Q: What does LAK give for YGa2 (P6/mmm) (-3% uniaxial strain along [0001]) (remark: doubtful)?
A: The energy relative to the unstrained cell is 8.664 meV/atom.

Q: What does HSE06 hybrid DFT give for a 2D sheet of CdO (-1.2% in-plane biaxial strain)?
A: The theoretical band gap is 1.00 eV.

Q: What does DFT (PBEsol) give for monoclinic CoCu2Ag (P2/m)?
A: The net moment is 0.38 μB/atom.

Q: What does PBEsol0 give for InGa3P4 (Amm2) (on the lattice of InGa3As4)?
A: The theoretical band gap is 1.49 eV.